Simulation summary

intermetallic AuCu$_{3}$Sn$_{4}$ (P$\bar{3}$m1, trigonal), V$_{Cu}$ (q = 0) defect (site 3 of 4), 48-atom cell
functional: DFT (PBEsol)
mean density of states in a window of roughly ±0.4 eV centred on E$_{F}$: 0.347 states/eV per atom

VTe2H (R3m), sheet, 2 layers
functional: rVV10
CBM effective mass: 0.70 m_0

CsRbH$_{2}$Br$_{4}$ (I422, tetragonal)
functional: DFT (r2SCAN)
mean atomic volume: 33 A^3/atom

intermetallic MgPtAu$_{6}$ (C2/m, monoclinic), Au$_{Pt}$ (q = 0) defect, 32-atom cell
functional: DFT (PBEsol)
mean density of states in a window of roughly ±0.4 eV centred on E$_{F}$: 0.325 states/eV per atom